DFT results

Task: estimate the MS-B86bl result for ScCoAl2 (P4/mmm).
Answer: volume 15.5 Å³/atom